First-principles data

[dielectric-dependent range-separated hybrid r²SCAN] a vacancy of S in free-standing monolayer 1T-PtS2 (remark: the defect holds the carrier little better than the perfect sheet does; such values missed their lab check): trap level Et − Ev (1-/2-) = 3.31 eV, trap depth Ec − Et (1-/2-) = -0.15 eV, position of the -1/-2 defect transition level relative to E_vac = -3.95 eV
[HSE06] polar orthorhombic zirconia, palladium dopant on a zirconium site (remark: less sure for a partly filled d or f shell; a charge may not be stable; the host's gap may be too narrow): trap level Et − Ev (1+/0) = 0.88 eV, trap depth Ec − Et (1+/0) = 4.65 eV
[dielectric-dependent range-separated hybrid r²SCAN] Zn substituting for B in free-standing single-layer h-BN (remark: such values missed their lab check): trap level Et − Ev (1+/0) = 0.94 eV, position of the +1/0 defect transition level relative to E_vac = -6.91 eV, trap level Et − Ev (0/1-) = 3.02 eV, position of the 0/-1 defect transition level relative to E_vac = -4.83 eV
[r2SCAN] diamond cubic silicon, chlorine interstitial defect, net spin 0 μB at charge +1 and 1 μB at charge 0 (remark: depends on the cell's size; this method missed its lab check): trap level Et − Ev (1+/0) = 0.73 eV, trap depth Ec − Et (1+/0) = 0.05 eV
[DD-RSH-CAM] B-Nb2O5 (C2/c), interstitial Ta (remark: not converged with the cell's size; a lower state may be missing; spin-orbit coupling matters here, and is left out; less sure for a partly filled d or f shell; a charge may not be stable; the guest may have taken a host atom's site; this method missed its lab check): trap level Et − Ev (2+/1+) = 4.20 eV, trap depth Ec − Et (2+/1+) = 0.77 eV
[DD-RSH-CAM + a hydrogenic model with r²SCAN's band mass] indium gallium zinc oxide (R3m), fluorine dopant on an oxygen site, on the 3a site with 1 Ga + 3 Zn neighbours at a mean 1.98 Å (remark: the host's gap may be too wide; this method missed its lab check): trap level Et − Ev (1+/0) = 4.44 eV, trap depth Ec − Et (1+/0) = 0.03 eV
[DD-RSH-CAM] alpha-alumina, argon interstitial defect (remark: the carriers may be the host's own; a lower state may be missing; the guest may have taken a host atom's site; the host's gap may be too wide; this method missed its lab check): trap level Et − Ev (3+/2+) = 2.68 eV, trap depth Ec − Et (3+/2+) = 7.30 eV, trap level Et − Ev (2+/0) = 4.02 eV, trap depth Ec − Et (2+/0) = 5.96 eV
[DD-r²SCAN] sinoite (disilicon dinitride oxide), boron dopant on a silicon site, in its lowest form at each charge (remark: not checked against measurements): trap level Et − Ev (1+/0) = 1.17 eV, pressure derivative of the (+1/0) level position above the valence-band maximum = 12 meV/GPa, pressure coefficient of the energy separation from the (+1/0) level up to the CBM = 51 meV/GPa
[r²SCAN+rVV10+SOC] C substituting for Se in an isolated 2H-WSe2 monolayer biaxially stretched by 2% (remark: such values missed their lab check): trap level Et − Ev (0/1-) = 0.92 eV, trap depth Ec − Et (0/1-) = 0.24 eV, position of the 0/-1 defect transition level relative to E_vac = -4.24 eV
[r²SCAN with HSE06 band edges + a polaron self-interaction correction] ordered Hf0.5Zr0.5O2 (Cmmm), gallium dopant on a hafnium site (remark: the host's gap may be too narrow; the carriers probably lie mostly on the host's atoms; this method missed its lab check): trap level Et − Ev (0/1-) = 0.78 eV, trap depth Ec − Et (0/1-) = 4.51 eV
[DD-RSH-CAM] rhombohedral yttrium oxyfluoride (R-3m), tantalum dopant on an yttrium site (remark: spin-orbit coupling matters here, and is left out; less sure for a partly filled d or f shell; the carriers may be the host's own; a charge may not be stable; the host's gap may be too wide): trap level Et − Ev (0/2-) = 7.31 eV, trap depth Ec − Et (0/2-) = 1.21 eV, trap level Et − Ev (2-/3-) = 7.71 eV, trap depth Ec − Et (2-/3-) = 0.81 eV
[r²SCAN+rVV10+SOC] substitutional defect Ag_Sn in an unsupported 1T-SnS2 sheet one monolayer thick (remark: such values missed their lab check): trap level Et − Ev (0/1-) = 1.26 eV, trap depth Ec − Et (0/1-) = 0.69 eV, position of the 0/-1 defect transition level relative to E_vac = -5.85 eV, trap level Et − Ev (1-/2-) = 2.42 eV, trap depth Ec − Et (1-/2-) = -0.47 eV, position of the -1/-2 defect transition level relative to E_vac = -4.69 eV